Within r2SCAN+rVV10, monolayer WSe2 on Co(10-10) is found to have an unrelaxed work of separation W_sep of 0.934 J/m², an interlayer distance of 2.32 Å, a work function Φ of the contact of 4.86 eV and a sheet-induced vacuum level shift of -0.671 eV.